First-principles data

Crystal	Space group	System	Theory	Remark	Specific surface energy [J/m²]
(111)-oriented Cd$_{2}$Sn$_{2}$SbP$_{3}$ surface	C2, No. 5	-	r²SCAN+rVV10	-	0.7
(031)-oriented Ti$_{2}$VPt$_{5}$ surface	Ibam, No. 72	-	r2SCAN meta-GGA	-	2.1
(011)-oriented Y$_{2}$Mo$_{3}$Si$_{4}$ surface	P2$_{1}$/c, No. 14	-	r2SCAN meta-GGA	-	1.9
(0001)-oriented Ta$_{2}$V$_{3}$Si surface	P6$_{3}$/mmc, No. 194	-	r2SCAN meta-GGA	-	2.9
BiTiNbO6	P1	(1-11) surface	r2SCAN meta-GGA	-	0.6
(301)-oriented Zr$_{2}$N surface	P4$_{2}$/mnm, No. 136	-	DFT (PBEsol)	-	2.3
(310)-oriented LaRu$_{4}$Sb$_{12}$ surface	Im$\bar{3}$, No. 204	-	r2SCAN meta-GGA	-	1.1
(001)-oriented Tb$_{2}$Ni$_{2}$Sn surface	Immm, No. 71	nonmagnetic calculation	r2SCAN meta-GGA	-	1.2
Ba3NiNb2O9	P-3m1	(01-12) surface	r2SCAN meta-GGA	may be polar	1.4
(010)-oriented Re$_{3}$Fe$_{13}$ surface	Amm2, No. 38	-	r2SCAN meta-GGA	-	2.7
(201)-oriented SrCaPb surface	Pnma, No. 62	-	r2SCAN meta-GGA	-	0.7
(10$\bar{1}$1)-oriented Ti$_{3}$NbIn$_{2}$N$_{2}$ surface	P3m1, No. 156	-	r2SCAN meta-GGA	-	1.6
(10$\bar{4}$)-oriented Sr$_{2}$VCl$_{6}$ surface	P2$_{1}$/c, No. 14	-	r2SCAN meta-GGA	-	0.3
(010)-oriented MgB$_{7}$ surface	Imma, No. 74	-	r²SCAN+rVV10	-	2.2
(01$\bar{1}$1)-oriented MgTi$_{11}$B$_{24}$ surface	R$\bar{3}$m, No. 166	-	r2SCAN meta-GGA	-	3.4
(010)-oriented Hf$_{7}$MoO$_{16}$ surface	P1, No. 1	-	r2SCAN meta-GGA	may be polar	1.5